Simulation summary

Hf$_3$TiS$_8$ (space group P$\bar{4}$m2, no. 115) (cell parameters taken from Hf$_3$ZrS$_8$) was studied in vdW-DF-C09, where its effective mass of electrons equals 0.20 m_e. Within DFT (PBE), Y$_2$HfGeO$_7$ (space group Cm, no. 8) is found to have an effective mass of electrons of 0.57 m_e. PbCdS$_2$ (space group P3m1, no. 156) (at 2 gigapascals) was studied in DFT (PBEsol), where its effective mass of electrons equals 0.38 m_e. Within DFT (PBE), LaSiGeTaO$_8$ (space group I$\bar{4}$m2, no. 119) (+0.75% isotropic strain within the (100) plane) (remark: doubtful) is found to have an effective mass of electrons of 2.28 m_e. Within rev-vdW-DF2, a freestanding sheet of GaTe is found to have an effective mass of electrons of 0.28 m_e. In$_2$Ga$_3$P$_2$As$_3$ (space group Cm, no. 8) was studied in DFT (PBE), where its effective mass of electrons equals 0.04 m_e. Within DFT (PBE), MgSc6HfO12 (space group C2) (-0.5% biaxial strain in the (001) plane) is found to have an effective mass of electrons of 0.78 m_e. paraelectric LiNbO$_3$ (at 12 gigapascals) was studied in DFT (PBEsol), where its effective mass of electrons equals 0.60 m_e. Within revTPSS, Ca$_2$Br$_3$Cl (space group Pm, no. 6) (uniaxially strained by +1.2% along [001]) is found to have an effective mass of electrons of 0.76 m_e. Within DFT (PBE), YScTa2O8 (space group P2) (+1.6% uniaxial strain along [010]) is found to have an effective mass of electrons of 1.75 m_e. Within DFT (PBEsol), orthorhombic BaTiO$_3$ is found to have an effective mass of electrons of 0.70 m_e. Experiment gives BaTiO3 (phase not stated) an electron mass of 10 m_e (smallest effective mass, slightly oxygen-deficient). Cs$_2$S$_3$ (space group Cmc2$_1$, no. 36) was studied in PW91, where its effective mass of electrons equals 0.68 m_e. Ge$_3$Si$_3$N$_8$ (space group Pm, no. 6) was studied in DFT (PBEsol), where its effective mass of electrons equals 0.36 m_e. Within DFT (r2SCAN), Y$_3$Sc$_2$AlN$_6$ (space group Cm, no. 8) is found to have an effective mass of electrons of 0.25 m_e. Within DFT (PBE), Ba2MgB6O12 (space group R-3) (at 3 GPa) is found to have an effective mass of electrons of 0.53 m_e. Within RPBE, Cu$_2$InAlO$_4$ (space group P$\bar{3}$m1, no. 164) ((0001) in-plane biaxial strain of +1.6%, no out-of-plane cell relaxation) is found to have an effective mass of electrons of 0.50 m_e. Sr$_2$CaMoO$_6$ (space group Fm$\bar{3}$m, no. 225) was studied in DFT (PBEsol), where its effective mass of electrons equals 0.85 m_e. W$_3$MoSe$_6$Te$_2$ (space group P3m1, no. 156) was studied in DFT (LDA), where its effective mass of electrons equals 0.53 m_e. Within DFT (PBEsol), ScInN$_2$ (space group P$\bar{3}$m1, no. 164) is found to have an effective mass of electrons of 0.38 m_e. Within DFT (PBE), 24R-SiC (space group R3m, no. 160) (uniaxially strained by +1.5% along [11$\bar{2}$0]) is found to have an effective mass of electrons of 0.43 m_e. Experiment gives unstrained SiC (alpha, wurtzite, P63mc) an electron mass of 0.6 m_e (300 K). Within DFT (PBEsol), Cd$_4$HfSnO$_8$ (space group P2/m, no. 10) (at 7.5 gigapascals) is found to have an effective mass of electrons of 0.19 m_e. SnC$_2$O$_6$ (space group C2, no. 5) was studied in vdW-DF-cx, where its effective mass of electrons equals 0.70 m_e. Within revTPSS, CsCu2I3 (space group Cmcm) is found to have an effective mass of electrons of 0.27 m_e. Within DFT (PBEsol), InGa$_6$AlN$_8$ (space group Cm, no. 8) (uniaxially strained by +3% along [100]) is found to have an effective mass of electrons of 0.15 m_e.